First-principles data

Task: estimate the RPBE result for Pd migration along the hcp Ru (112̄2)[11̄00] symmetric tilt GB (remark: the same calculation in r2SCAN missed its lab check).
Answer: activation energy including any defect formation (along [1-100]) 3.93 eV, activation energy including any defect formation (along [11-2-3]) 3.21 eV, activation energy in the easiest direction minus the bulk's -1.41 eV and activation energy in the easiest direction minus the bulk's, plus the segregation energy -1.65 eV

Task: estimate the DFT-PBEsol result for W diffusion along the Σ9 (221)[1-10] symmetric tilt grain boundary in fcc Ir (remark: the same calculation in r2SCAN missed its lab check).
Answer: activation energy including any defect formation (along [1-10]) 3.55 eV, activation energy including any defect formation (along [11-4]) 3.73 eV, activation energy in the easiest direction minus the bulk's -1.61 eV and activation energy in the easiest direction minus the bulk's, plus the segregation energy -1.81 eV

Q: What does DFT-PBEsol give for Nb diffusion in fcc Rh (bulk) (remark: the same calculation in r2SCAN missed its lab check)?
A: The activation energy including any defect formation is 4.03 eV.

Q: What does RPBE give for boundary diffusion of Al in fcc Cu along the Σ11 (332)[11̄0] symmetric tilt boundary (remark: the same calculation in r2SCAN missed its lab check)?
A: The activation energy including any defect formation (along [1-10]) is 1.03 eV and the activation energy including any defect formation (along [11-3]) is 1.35 eV.